First-principles data

With r²SCAN, we obtain for Pu2C3-type Y<sub>2</sub>C<sub>3</sub> a DOS at the Fermi level of 0.24 per eV per atom.
Calculations on In3CrO6 in R-3 with r²SCAN+U yield an elastic stiffness C11 of 291 GPa, an elastic stiffness C12 of 126 GPa, an elastic stiffness C13 of 135 GPa, an elastic stiffness C33 of 240 GPa, an elastic stiffness C44 of 71.8 GPa and an elastic stiffness C14 of -6.2 GPa.
With r²SCAN+rVV10, we obtain for matlockite-type BaIF a compression modulus of 35 GPa. Experiment gives it a bulk modulus of 47 GPa.
With r²SCAN, we obtain for melilite-type MgSr<sub>2</sub>Ge<sub>2</sub>O<sub>7</sub> an energy offset between the first and second valence bands of 0.00 eV.
Calculations on PdCaSb in Pnma, orthorhombic with r²SCAN yield a color coordinate L* of 64, a CIELAB a* of -5, a colour coordinate b* of -8 and a C* of 10.
Calculations on PaIn<sub>2</sub>BaCl<sub>8</sub> in Pmmm, orthorhombic with r²SCAN+rVV10 yield a Pa-projected spin moment magnitude from a calculation with spin-orbit coupling of 0.84 μB.
Calculations on KCsTeO<sub>3</sub> in P-3m1, trigonal with HSE06 yield a calculated minimum direct band gap of 4.84 eV, a calculated band gap including spin-orbit coupling of 4.67 eV and a calculated smallest direct gap including spin–orbit coupling (SOC) of 4.83 eV.
Calculations on Ti<sub>2</sub>NpLi<sub>3</sub>Se<sub>6</sub> in C2/m, monoclinic with r²SCAN yield a Np 6d contribution to N(E<sub>F</sub>) in states per eV per Np atom of 0.058, a Np 5f contribution to N(E<sub>F</sub>) in states per eV per Np atom of 0.23, a Ti 3d contribution to N(E<sub>F</sub>) in states per eV per Ti atom of 0.86 and a Se 4p contribution to N(E<sub>F</sub>) in states per eV per Se atom of 0.046.